Simulation summary

- ordered Mg0.75Hg0.25Se (space group P-43m): rev-vdW-DF2 mean electron mass 0.12 electron masses
- AlH3 (space group R-3c), at 5 GPa: revPBE+D3(BJ) mean electron mass 0.35 electron masses